{"compound": "SbO(AsO₄)", "space_group": "C2/c, #15", "method": "r2SCAN+rVV10", "net magnetic moment [μB/atom]": 0.00}
{"compound": "Li₃Ta₃O₈", "space_group": "R3̄m, #166", "method": "DFT (r2SCAN)", "formation energy [eV/atom]": -2.69}